DFT results

Crystal, Space group, System, Method, Result
Zn2GeS4, I-4, temperature: 300, r2SCAN, lattice thermal conductivity in its best direction at 300 K by the Boltzmann equation in r2SCAN 11.38 W/(m K); mean lattice thermal conductivity with one isotope of each element at 300 K by the Boltzmann equation in r2SCAN 11.57 W/(m K); share of the heat-carrying phonons' scattering that is by four-phonon collisions at 300 K by the Boltzmann equation in r2SCAN 6.6 %; free path beyond which half of the heat is carried at 300 K by the Boltzmann equation in r2SCAN 145.9 nm; lattice thermal conductivity along a at 300 K by the Boltzmann equation in r2SCAN 11.38 W/(m K); lattice thermal conductivity along b at 300 K by the Boltzmann equation in r2SCAN 11.38 W/(m K)
CaY2Se2S2, P2/m, -, r2SCAN+rVV10, lattice thermal conductivity in its best direction at 300 K by the Boltzmann equation in r2SCAN 8.14 W/(m K)
tetragonal CuGa2AsTe2, "I-4m2, no. 119", -, r2SCAN, lattice thermal conductivity in its best direction at 300 K by the Boltzmann equation in r2SCAN 15.23 W/(m K)
Ca3Al2O6, I4/mmm, -, r2SCAN, lattice thermal conductivity in its best direction at 300 K by the Boltzmann equation in r2SCAN 8.49 W/(m K)